Simulation summary

r²SCAN gives B2 YMg (r2SCAN-optimized geometry) a vF (Fermi-surface average) of 4.19 ×10⁵ m/s.